DFT results

formula  case  theory  remark  quadrupole coupling C_Q of ⁶⁷Zn [MHz]
gallium zinc oxide (amorphous, 1 Ga per 2 Zn)  Zn atom (bonded to 4 O; 2.46 Å from the defect) at interstitial H (charge -1; as a hydroxyl; nearest metals Zn at 2.2 Å, Zn at 2.4 Å, Zn at 2.5 Å, Zn at 2.6 Å and Zn at 2.7 Å)  LAK on r2SCAN geometries  such values missed their lab check; a learned potential made the glass; metals trap two of the electrons, and in HSE06 such forms are almost never as stable as charge +1; includes a lasting rearrangement of the glass  27.4